Calculated properties

Formula & Space group & Case & Theory & Remark & Result \\
\hline
orthorhombic ZnAuNi$_{2}$ & Cmmm & - & vdW-DF3-opt2 & doubtful & mean magnitude of the group velocity on the Fermi surface 3.299 10⁵ m/s \\
hexagonal InAu$_{5}$ & P-62m & - & PET-MAD-S 1.6 (machine-learned potential) & - & Hill shear modulus 18.98 GPa; E$_{VRH}$ 53.78 GPa; elastic tensor component C$_{11}$ 132.9 GPa; elastic tensor component C$_{12}$ 99.23 GPa; elastic tensor component C$_{13}$ 92.23 GPa; elastic tensor component C$_{33}$ 136.1 GPa \\
diamond (carbon) & - & -1.2% [111] uniaxial strain & rev-vdW-DF2 & - & strain energy per atom 3.068 meV per atom; longitudinal stress in uniaxial tension (+) or compression (−) -14.49 GPa \\
monoclinic Ga$_{2}$SeS$_{4}$ & C2/m & - & rMGGAC & - & average electron effective mass 0.42 m_0 \\